Simulation summary

DFT (r2SCAN) gives Ta₂MoC₃ (space group C2/m, #12) (+1.5% uniaxial strain parallel to [001]) an a of 13.66 angstrom, a unit-cell edge length b of 3.124 angstrom, a unit-cell edge length c of 6.357 angstrom, a mass density of 12.43 g/cm^3, a ⟨d_NN⟩ of 2.194 angstrom and a shortest Ta–X distance (X in the first shell) of 2.180 angstrom.
DFT-PBEsol predicts that Ti4AlSiC2 (space group Pm) (at 20 GPa) has an a of 4.573 angstrom, a unit-cell edge length b of 2.910 angstrom, a unit-cell edge length c of 7.149 angstrom, a mass density of 4.760 g/cm^3, a ⟨d_NN⟩ of 2.104 angstrom and a shortest C–X distance (X in the first shell) of 1.995 angstrom.
PBE+U gives Ba₄La₂Co₆O₁₃ (space group Fmmm, #69) an a of 7.971 angstrom, a unit-cell edge length b of 8.239 angstrom and a unit-cell edge length c of 23.13 angstrom.
DFT-PBE predicts that ordered Sc₀.₇₅Al₀.₂₅N (space group Pm, #6) (+2% uniaxial strain parallel to [100]) has an a of 4.614 angstrom, a unit-cell edge length b of 3.559 angstrom, a unit-cell edge length c of 6.287 angstrom, a mass density of 3.504 g/cm^3, a ⟨d_NN⟩ of 2.030 angstrom and a shortest Sc–X distance (X in the first shell) of 2.054 angstrom.
DFT-PBEsol predicts that A15 Cr₃Ge has an a of 4.527 angstrom, a mass density of 8.182 g/cm^3 and a ⟨d_NN⟩ of 2.330 angstrom. Experimentally, Cr3Ge (Pm-3n) has a = 4.614 Å (β-W type) and a density of 7.28 g/cm³ (cubic).
DFT-PBEsol gives α-lithium gallate (space group R3̄m, #166) (-1% uniaxial strain parallel to [0001]) an a of 2.919 angstrom, a unit-cell edge length c of 14.29 angstrom, a mass density of 5.134 g/cm^3, a ⟨d_NN⟩ of 2.034 angstrom, a shortest Ga–X distance (X in the first shell) of 2.003 angstrom and a first-shell Ga bond distance (max.) of 2.003 angstrom. In experiments on unstrained LiGaO2 (orthorhombic, point group mm2, Pna21), the density is 4.187 g/cm³ (single crystal). In experiments on unstrained LiGaO2 (α, trigonal, R-3m), a = 2.911, c = 14.47 Å.
DFT-PBE gives Co₃NiSi₈ (space group C2/m, #12) an a of 12.61 angstrom, a unit-cell edge length b of 3.794 angstrom, a unit-cell edge length c of 6.569 angstrom, a mass density of 4.939 g/cm^3, a ⟨d_NN⟩ of 2.313 angstrom and a lattice parameter β (conventional cell) of 100.1 deg.
DFT-PBEsol predicts that ordered Ba₀.₅Sr₀.₅RuO₃ (space group Amm2, #38) has an a of 7.454 angstrom, a unit-cell edge length b of 3.242 angstrom, a unit-cell edge length c of 10.30 angstrom, a mass density of 6.980 g/cm^3, a ⟨d_NN⟩ of 2.105 angstrom and a shortest Ru–X distance (X in the first shell) of 1.930 angstrom.
DFT-PBE gives niobium oxide arsenate (space group P4/nmm, #129) (-2% uniaxial strain parallel to [110]) an a of 6.726 angstrom, a unit-cell edge length c of 4.188 angstrom, a mass density of 4.346 g/cm^3, a ⟨d_NN⟩ of 1.721 angstrom, a shortest O–X distance (X in the first shell) of 1.701 angstrom and a first-shell O bond distance (max.) of 1.772 angstrom.
PBE+D3(BJ) predicts that ordered In₀.₇₅Ga₀.₂₅Se₀.₇₅S₀.₂₅ (space group P3m1, #156) (ε_biax = -1% in the (0001) plane) has an a of 3.888 angstrom, a unit-cell edge length c of 16.41 angstrom, a mass density of 5.280 g/cm^3, a ⟨d_NN⟩ of 2.577 angstrom, a shortest In–X distance (X in the first shell) of 2.536 angstrom and a first-shell In bond distance (max.) of 2.783 angstrom.
DFT-PBE gives SrPbP (space group P6̄m2, #187) an a of 4.884 angstrom, a unit-cell edge length c of 4.353 angstrom, a mass density of 6.016 g/cm^3, a ⟨d_NN⟩ of 3.067 angstrom, a shortest P–X distance (X in the first shell) of 2.820 angstrom and a first-shell P bond distance (max.) of 2.820 angstrom.
DFT (r2SCAN) gives KCa₄AsO₃ (space group P6̄m2, #187) an a of 7.402 angstrom, a unit-cell edge length c of 4.548 angstrom, a mass density of 2.480 g/cm^3 and a ⟨d_NN⟩ of 2.376 angstrom.